Simulation summary

compound & system & functional & remark & result \\
\hline
gas-phase reaction InH2(OEt) → InH + EtOH & - & r2SCAN-D4//PBE0-D3(BJ) & not checked against measurements & enthalpy change of the reaction at 298 K 55.3 kJ/mol \\
reactant complex of the gas-phase reaction Hf(N(CH3)2)3Cp + Si(NH2)4 → Hf(NHSi(NH2)3)(N(CH3)2)2Cp + HN(CH3)2 & singlet; second reactant: a molecular model of an amino group; surface modeled: silicon nitride & ωB97M-V//ωB97X-D3(BJ) & not checked against measurements & 298 K enthalpy referenced to the isolated reactants -45.6 kJ/mol \\
amorphous indium-gallium oxide (1:2 In:Ga) & O atom (bonded to 3 Ga at 1.85 to 1.95 Å), melt-quench model no. 2, without defects & HSE06 on r2SCAN geometries & such values missed their lab check; a learned potential made the glass & ¹⁷O NMR quadrupolar coupling parameter C_Q 4.34 MHz \\
bare Pt(111) & reaction HfCpCl3 → Hf(C5H5)Cl2* + Cl* (HfCpCl3 = trichloro(cyclopentadienyl)hafnium), 1.07 nm² cell & r2SCAN+rVV10 & its electronic state is in doubt & Bader net atomic charge of the reacting Hf at the saddle point 2.20 e; Bader net atomic charge of the reacting Cl at the saddle point -0.45 e \\